DFT results

According to optB88-vdW, a substitutional bismuth impurity at the tellurium site (site 2 of 3) in Pb6SSe2Te3 (No. 1) (1 in 6) (remark: doubtful: it includes the strain energy of another functional's geometry) has a substitution energy of 1.56 eV.

According to AM05, palladium telluride (Pd3Te2) (No. 63) has a density of states within about 0.4 eV of the Fermi energy of 0.557 states/eV per atom.